Calculated properties

Formula	Symmetry	Theory	B_0 [GPa]
Na2FeAlO4	#4	r²SCAN+U	82